DFT results

Formula; Case; Functional; Remark; Result
Cu(hfac)(vtms) adsorbed on Al-terminated θ-CuAl2(001) precovered with 5.5 CH3 per nm²; 1.83 nm² cell, hfac: hexafluoroacetylacetonate, vtms: vinyltrimethylsilane, SiC5H12; r²SCAN+rVV10//rev-vdW-DF2; "the same calculation in rev-vdW-DF2 missed its lab check on clean surfaces; the surface itself rearranges; the layer rearranges into a higher form than its reference, and a lower one may exist; it may split as it lands"; "E_ads (negative if bound) -2.54 eV; ΔΔE_ads vs. clean surface (positive = weaker binding) 1.01 eV"
AlMe2Cl adsorbed on α-cristobalite SiO2(101) with 2.4 OSiMe3 and 2.4 OH per nm²; coverage 0.61 per nm², intact; RPA+rSE@PBEsol//r²SCAN+rVV10; "not checked against measurements; distant slab atoms move, so it may depend on the cell's size; one of several forms of this termination; counts from the monomer, though the vapour can be largely dimers"; adsorption energy E_ads (negative = exothermic) -1.15 eV
H adsorbed on the clean a-HfO2 surface; coverage 0.84 per nm²; RPBE-D3//r²SCAN+rVV10; "not checked against measurements; one small patch, and a learned potential made the glass"; "adsorption energy E_ads (negative = exothermic) -1.50 eV; adsorption energy using one-half the total energy of free H2 as the zero 0.79 eV"
OH precursor or reactant on an unpassivated monoclinic ZrO2(-111) surface; coverage 0.75 per nm², intact; ωB97M-V//r²SCAN+rVV10; not checked against measurements; adsorption energy E_ads (negative = exothermic) -1.81 eV
N2 adsorbed on amorphous Al2O3 (F: 7.2 nm⁻²); coverage 0.90 per nm², intact; HSE06-D3//r²SCAN+rVV10; "not checked against measurements; one small patch, and a learned potential made the glass; the surface is metastable, as it has a lower form"; adsorption energy E_ads (negative = exothermic) -0.37 eV
Si2H6/β-Si3N4(0001) with 6.0 NH2 and 6.0 NH per nm²; coverage 0.67 per nm², intact; RPBE-D3//r²SCAN+rVV10; not checked against measurements; adsorption energy E_ads (negative = exothermic) -0.34 eV
CHF3/Si(111):H, with each top-layer Si bonded to a single H; coverage 0.87 per nm², intact; ωB97M-V//r²SCAN+rVV10; not checked against measurements; adsorption energy E_ads (negative = exothermic) -0.15 eV
TiI4 on N/Ti-terminated TiN(100); -; rev-vdW-DF2; "this method missed its lab check; an adsorbed state has a lower form, perhaps behind a barrier"; "E_ads (negative if bound) -1.92 eV; reaction energy of formation from solid titanium, gaseous HI and gaseous H2 -6.41 eV"
trimethylchlorosilane adsorbed on clean GaN(10-10); coverage 1.01 per nm², intact; rev-vdW-DF2//r²SCAN+rVV10; "not checked against measurements; at best metastable, as a reacted form is lower in r2SCAN+rVV10"; adsorption energy E_ads (negative = exothermic) -0.79 eV
adsorbed SiH4 on Mo(110) with preadsorbed N(CH3)2 at 4.5 per nm²; 1.12 nm² cell; RPBE//rev-vdW-DF2; "the same calculation in rev-vdW-DF2 missed its lab check on clean surfaces; the layer rearranges into a higher form than its reference, and a lower one may exist; an adsorbed state may be short-lived; it may split as it lands"; "E_ads (negative if bound) -0.10 eV; ΔΔE_ads vs. clean surface (positive = weaker binding) 1.72 eV"
CH2ICHO_ads on ruthenium (0001); -; RPBE//rev-vdW-DF2; "the same calculation in rev-vdW-DF2 missed its lab check; some starts fell apart, so it may be short-lived"; "E_ads (negative if bound) -0.59 eV; reaction energy of formation from gaseous H2O, CH4, HI and H2 2.84 eV"
adsorbed CO on unpassivated Ge(100) with a p(2×2) buckled-dimer reconstruction; coverage 0.78 per nm², intact; ωB97M-V//r²SCAN+rVV10; the same calculation in r2SCAN+rVV10 missed its lab check; adsorption energy E_ads (negative = exothermic) -0.47 eV